Computed values

Formula & System & Functional & Remark & Result \\
\hline
surface reaction AlH2Br* → AlHBr* + H* on the Al-terminated γ-TiAl(110) surface & - & harmonic transition-state theory on RPBE//rev-vdW-DF2 & - & log10 of the backward rate constant in s⁻¹ (300 °C, per site at unit coverages) 9.0; log10 of the reaction probability per collision from the gas (300 °C) 0.0 \\
chlorinated monoclinic HfO2(-111), with 2.3 terminal Cl and 6.9 bridging Cl per nm² & (dimethylamino)trimethylsilane adsorbed, 1.31 nm² cell & transition-state theory on HSE06-D3(BJ)//r2SCAN+rVV10 & not checked against measurements; includes the strain of a crowded layer & log10 of the rate constant of molecular desorption in s⁻¹ (150 °C) 11.0; log10 of the rate constant of molecular desorption in s⁻¹ (250 °C) 12.2; log10 of the rate constant of molecular desorption in s⁻¹ (350 °C) 13.0 \\